With PBE0, we obtain for a nearest-neighbor Ca_Ga–Sn_Ga pair in β-gallia (space group C2/m, #12) a (+/0) donor level above the valence band of 0.85 eV.
With DFT-HSE06, we obtain for a nearest-neighbor Ta_Hf–Hᵢ pair in ferroelectric orthorhombic hafnium dioxide a (2-/3-) triple acceptor level above the valence band of 5.24 eV and a (2-/3-) triple acceptor level below the conduction band of 0.85 eV.
Calculations on an O_Sb center in Sr₂ZnSbP (space group P2₁/m, #11) with DFT-HSE06 (remark: further charges may be stable) yield a (+/-) transition level above the valence band of 0.44 eV and a (+/-) transition level below the conduction band of 0.56 eV.
With r2SCAN with HSE06 band edges, we obtain for a Si_B center in CuBS₂ (space group I4̄2d, #122) a (+/-) transition level above the valence band of 2.44 eV and a (+/-) transition level below the conduction band of 0.33 eV.
Calculations on a Cuᵢ center in CaCu₂O₄ (space group I4₁/a, #88) with r2SCAN with HSE06 band edges yield a (3+/2+) triple donor level above the valence band of 0.03 eV, a (3+/2+) triple donor level below the conduction band of 2.24 eV, a (2+/+) double donor level above the valence band of 1.32 eV, a (2+/+) double donor level below the conduction band of 0.95 eV, a (+/0) donor level above the valence band of 2.11 eV and a (+/0) donor level below the conduction band of 0.16 eV.
With r2SCAN with HSE06 band edges, we obtain for a La_Sr center in tetragonal perovskite strontium stannate a (+/0) donor level above the valence band of 3.46 eV and a (+/0) donor level below the conduction band of 0.01 eV.
Calculations on a nearest-neighbor Cᵢ–Oᵢ pair in 4H-silicon carbide (space group P6₃mc, #186) with DFT-HSE06 yield a (2+/+) double donor level above the valence band of 1.14 eV, a (2+/+) double donor level below the conduction band of 2.00 eV, a (+/0) donor level above the valence band of 1.99 eV, a (+/0) donor level below the conduction band of 1.15 eV, a (0/-) acceptor level above the valence band of 2.75 eV and a (0/-) acceptor level below the conduction band of 0.39 eV.
With DD-RSH-CAM, we obtain for a Li_Zn center in Mg₂CdZnS₄ (space group I4̄2m, #121) a (+/-) transition level above the valence band of 1.26 eV and a (+/-) transition level below the conduction band of 3.04 eV.
With r2SCAN with HSE06 band edges, we obtain for Zr on Dy's site in Dy3AgGeS7 (space group P63) (remark: 4f levels left out) a (+/0) donor level above the valence band of 2.07 eV and a (+/0) donor level below the conduction band of 0.86 eV.
With DFT-HSE06, we obtain for Ni on Bi's site in Bi12SiO20 (space group I23) a (0/-) acceptor level above the valence band of 0.65 eV, a (0/-) acceptor level below the conduction band of 2.96 eV, a (-/2-) double acceptor level above the valence band of 3.21 eV and a (-/2-) double acceptor level below the conduction band of 0.40 eV.
Calculations on a N_O center in clinopyroxene magnesium metagermanate (Wyckoff position 8f (0.14, 0.43, 0.6)) with DFT-HSE06 yield a (+/0) donor level above the valence band of 1.18 eV, a (+/0) donor level below the conduction band of 3.41 eV, a (0/-) acceptor level above the valence band of 2.15 eV and a (0/-) acceptor level below the conduction band of 2.44 eV.
With r2SCAN with HSE06 band edges, we obtain for C on O's site in beta-SbO2 (space group C2/c) (site 8f at 0.19 0.45 0.68) a (0/-) acceptor level above the valence band of 1.69 eV, a (0/-) acceptor level below the conduction band of 1.82 eV, a (-/2-) double acceptor level above the valence band of 2.37 eV and a (-/2-) double acceptor level below the conduction band of 1.14 eV.